formula & symmetry & method & E_f [eV atom⁻¹] \\
\hline
Co₅NiAl₆ & Cmmm, no. 65 & r²SCAN & -0.56 \\
GdNi₂O₄ & Fd3̄m, no. 227 & r2SCAN+U & -1.91 \\
PbMgCrCl6 & Cc & r2SCAN+U+rVV10 & -1.60 \\
RhNpRuO₆ & P3̄1c, no. 163 & r2SCAN+U & -1.88 \\
USe₂Br₂ & C2/m, no. 12 & r2SCAN+rVV10 & -1.31 \\
K4Sr2SnP4 & Cc & r2SCAN+rVV10 & -0.78 \\
YZr₆Sn₄ & R3̄m, no. 166 & r²SCAN & -0.57 \\
ZrPt₄Zn₃ & Pmma, no. 51 & r²SCAN & -0.78 \\